Computed values

formula  space group  case  theory  remark  ΔHf [eV per atom]  measured
Al2NP  R3m  -  MS2  -  -0.75  -
magnesium molybdate (MgMoO4)  #141  -  TPSS  doubtful: it includes the strain energy of another functional's geometry  -2.20  MgMoO4 (C2/m): formation enthalpy -335.5 kcal/mol (298 K)
intermetallic TaNbFe4In2  #166  -  MACE-MPA-0 (machine-learned potential)  -  0.03  -
GeSi2N4  Cc  -  r²SCAN  doubtful: it includes the strain energy of another functional's geometry  -0.86  -
tin rhenium sulfide (SnReS4)  -  two-dimensional (2D) nanosheet  r²SCAN  -  -0.24  -
ruthenium cobalt silicide (RuCo3Si8)  #12  -  AM05  doubtful: it includes the strain energy of another functional's geometry  -0.54  -
Ga4P3As  #38  -  GGA-PBE  -  -0.40  -
cobalt vanadium telluride (CoVTe4)  #65  -  GGA-PBE  doubtful: it includes the strain energy of another functional's geometry  -0.04  -